Simulation summary

Task: estimate the r2SCAN result for HfCu₄S₄ [I-42m, No. 121].
Answer: bulk over shear modulus 2.20, longitudinal sound speed 4.75 km/s, transverse sound speed 2.53 km/s, mean sound speed 2.82 km/s, Debye temperature 320 K and minimum lattice thermal conductivity 0.79 W/(m K)

Q: What does r2SCAN give for K₂AlF₅ (dipotassium pentafluoroaluminate) [P4/mmm, No. 123]?
A: The bulk over shear modulus is 1.73, the longitudinal sound speed is 4.63 km/s, the transverse sound speed is 2.64 km/s, the mean sound speed is 2.94 km/s, the Debye temperature is 347 K and the minimum lattice thermal conductivity is 0.87 W/(m K).

Task: estimate the r2SCAN+rVV10 result for stibnite antimony(III) sulfide [Pnma, No. 62].
Answer: bulk over shear modulus 1.70, longitudinal sound speed 3.34 km/s, transverse sound speed 1.92 km/s, mean sound speed 2.13 km/s, Debye temperature 218 K and minimum lattice thermal conductivity 0.47 W/(m K)
In experiments on Sb2S3 (Pnma), the Debye temperature is 310 K (orthorhombic).

Task: estimate the r2SCAN+rVV10 result for Y6Rh2Te3S [C2/m] (remark: metallic, and in good metals electrons carry most of the heat).
Answer: bulk over shear modulus 2.00, longitudinal sound speed 4.42 km/s, transverse sound speed 2.42 km/s, mean sound speed 2.70 km/s, Debye temperature 271 K and minimum lattice thermal conductivity 0.59 W/(m K)

Q: What does r2SCAN give for Sn₃ZnRh₄La₂ [P-4m2, No. 115] (remark: metallic, and in good metals electrons carry most of the heat)?
A: The bulk over shear modulus is 5.67, the longitudinal sound speed is 4.08 km/s, the transverse sound speed is 1.54 km/s, the mean sound speed is 1.75 km/s, the Debye temperature is 189 K and the minimum lattice thermal conductivity is 0.52 W/(m K).

Q: What does r2SCAN give for Y5Mn2C7 [Cmmm] (remark: metallic, and in good metals electrons carry most of the heat)?
A: The bulk over shear modulus is 1.60, the longitudinal sound speed is 6.07 km/s, the transverse sound speed is 3.55 km/s, the mean sound speed is 3.94 km/s, the Debye temperature is 484 K and the minimum lattice thermal conductivity is 1.3 W/(m K).

Task: estimate the r2SCAN result for In₃Pd₂RhMg₃ [P-62m, No. 189] (remark: metallic, and in good metals electrons carry most of the heat).
Answer: bulk over shear modulus 3.06, longitudinal sound speed 4.15 km/s, transverse sound speed 1.98 km/s, mean sound speed 2.23 km/s, Debye temperature 251 K and minimum lattice thermal conductivity 0.65 W/(m K)

Task: estimate the r2SCAN result for FeAuSb4 [P2/m] (remark: metallic, and in good metals electrons carry most of the heat).
Answer: bulk over shear modulus 1.95, longitudinal sound speed 3.85 km/s, transverse sound speed 2.12 km/s, mean sound speed 2.36 km/s, Debye temperature 245 K and minimum lattice thermal conductivity 0.54 W/(m K)

Q: What does r2SCAN give for SnIn₂Ca [P4/mmm, No. 123] (remark: metallic, and in good metals electrons carry most of the heat)?
A: The bulk over shear modulus is 2.63, the longitudinal sound speed is 3.31 km/s, the transverse sound speed is 1.66 km/s, the mean sound speed is 1.86 km/s, the Debye temperature is 187 K and the minimum lattice thermal conductivity is 0.42 W/(m K).

Task: estimate the r2SCAN result for RuCuSr₂O₆ [Cm, No. 8].
Answer: bulk over shear modulus 2.83, longitudinal sound speed 5.96 km/s, transverse sound speed 2.92 km/s, mean sound speed 3.28 km/s, Debye temperature 428 K and minimum lattice thermal conductivity 1.3 W/(m K)

Q: What does r2SCAN give for HoAl3 [Pm-3m] (remark: metallic, and in good metals electrons carry most of the heat)?
A: The bulk over shear modulus is 1.18, the longitudinal sound speed is 5.79 km/s, the transverse sound speed is 3.65 km/s, the mean sound speed is 4.02 km/s, the Debye temperature is 450 K and the minimum lattice thermal conductivity is 1.0 W/(m K).

Q: What does r2SCAN+rVV10 give for Rb₃GeS₃ [C2/m, No. 12]?
A: The bulk over shear modulus is 1.74, the longitudinal sound speed is 3.52 km/s, the transverse sound speed is 2.01 km/s, the mean sound speed is 2.23 km/s, the Debye temperature is 213 K and the minimum lattice thermal conductivity is 0.43 W/(m K).